Computed values

According to r2SCAN+rVV10, LiPo4Te3 [Pbam] has a formation energy of -0.21 eV per atom.
At the r2SCAN+U level, Ni₂GeO₄ [Pnma] shows a formation energy of -1.54 eV per atom.
At the HSE06+D3 level, GaTeBr [Pnnm] shows a formation energy of -0.65 eV per atom.
According to r²SCAN, rutile TaO₂ [P4₂/mnm] has a formation energy of -2.81 eV per atom.
At the r²SCAN level, Cu5NiGa2S8 [I-4m2] shows a formation energy of -0.52 eV per atom.
At the r²SCAN level, Zr₂AsTe [P6₃/mmc] shows a formation energy of -1.19 eV per atom.
According to r²SCAN, BaIr₂As₂ [I4/mmm] has a formation energy of -0.75 eV per atom.
According to r²SCAN, CdIr₂O₄ [Fd-3m] has a formation energy of -0.79 eV per atom.
According to r2SCAN+rVV10, Cd(IO₃)₂ [P2₁/c] has a formation energy of -0.63 eV per atom.
At the r²SCAN level, AcN [Fm-3m] shows a formation energy of -1.29 eV per atom.
At the r2SCAN+D4 level, Al₄O₃(AsO₄)₂ [P-1] shows a formation energy of -2.49 eV per atom.
According to HSE06+D3, PbBiTe₂I [P2₁/m] has a formation energy of -0.37 eV per atom.
According to r²SCAN, MgHfAgB₃ [R-3m] has a formation energy of -0.58 eV per atom.
At the r²SCAN level, Sr₄Ga₂Al₃Ge₁₈ [P23] shows a formation energy of -0.25 eV per atom.
At the r2SCAN+rVV10 level, Hg₂Be₃Se₃ [Pmm2] shows a formation energy of -0.63 eV per atom.
At the HSEsol level, Ba3GaN3 [P21/c] shows a formation energy of -0.59 eV per atom.
At the PBEsol level, Zr₂Nb₃C₄O [R-3m] shows a formation energy of -1.12 eV per atom.
At the r2SCAN+rVV10 level, ZrNi₂Be₃ [P6/mmm] shows a formation energy of -0.44 eV per atom.
According to r²SCAN, Al₃Te₅ [P2₁/c] has a formation energy of -0.44 eV per atom.
According to r²SCAN, HgSi2O5 [P21/c] has a formation energy of -2.33 eV per atom.
At the r2SCAN+U level, ZnCrTeO₆ [P4₂nm] shows a formation energy of -1.57 eV per atom.
According to r²SCAN, Li₂Y₂MgHfZr₃N₈ [P3m1] has a formation energy of -1.69 eV per atom.
According to r²SCAN, HgCdTe2 [I-42d] has a formation energy of -0.38 eV per atom.
According to r²SCAN, BaCoN [Cmcm] has a formation energy of -0.53 eV per atom.
According to r2SCAN+rVV10, HgTiO3 [R-3c] has a formation energy of -2.16 eV per atom.
According to r²SCAN, PbAs₂O₆ [P6₃/mcm] has a formation energy of -1.39 eV per atom.
According to r²SCAN, DyMnNi₄ [F-43m] has a formation energy of -0.35 eV per atom.
According to r²SCAN, Mn₂NTe [Cmcm] has a formation energy of -0.51 eV per atom.
At the r2SCAN+rVV10 level, Bi₂SeS₂ [R-3m] shows a formation energy of -0.41 eV per atom.
According to r²SCAN, Ir₂Pt₆BeSi₃ [F-43m] has a formation energy of -0.71 eV per atom.
According to r²SCAN, NaCdSb [Pnma] has a formation energy of -0.45 eV per atom.
At the HSE06 level, Ba₃MgTiWO₉ [P6₃mc] shows a formation energy of -2.93 eV per atom.